* In4GaAsBi4 in R3m: r2SCAN (remark: metallic, and in good metals electrons carry most of the heat; the lattice part leaves out scattering by electrons, so may be too high) lowest zone-center optical phonon frequency (negative if imaginary) 20.28 cm-1, in-plane (⊥ c) lattice thermal conductivity at 300 K 3.945 W/(m·K)